[the study of doping limits (r2SCAN, against HSE06's band edges)] indium phosphide InP: n-type doping limit below the conduction-band bottom = -0.952 eV, p-type doping limit above the valence-band top = -0.42 eV
[r2SCAN meta-GGA] calcite-type InBO3 (R-3c), neutral B vacancy: change of the net moment by a vacancy = 1 μB